DFT-LDA gives a Te_I center in trigonal Bi2Se2ClI (P3m1) (1 in 4) (remark: doubtful) a cell spin magnetic moment of 0.493 μ_B and a maximum atom-resolved spin moment of 0.113 μ_B.